First-principles data

compound  space group  method  bulk modulus K [GPa]  expt.
Ni₂SbTe  No. 187  DFT (PBEsol)  123  -
MnAg₂TeO₆  No. 74  r²SCAN+U+rVV10  156  -
Sc5SbSe4  Immm  r2SCAN meta-GGA  83  -
Pt₆Si₅  No. 11  r2SCAN meta-GGA  198  -
akimotoite (MgSiO₃)  -  r2SCAN meta-GGA  212  bulk modulus 212 GPa (ilmenite structure, 298 K, adiabatic)
Ti₄N₃  No. 214  r2SCAN meta-GGA  228  -
Sn₄Mg₄Sr₃  No. 71  r2SCAN meta-GGA  42  -
Pt₅TiSi  No. 123  DFT (PBEsol)  251  -
zircon-type ScAsO₄  No. 141  r2SCAN meta-GGA  162  -
Zr5Ag2H8  I4/mmm  DFT (PBEsol)  136  -
Zr4Au2C3  R-3m  r2SCAN meta-GGA  172  -
Hf₆RbN₇  No. 160  r2SCAN meta-GGA  197  -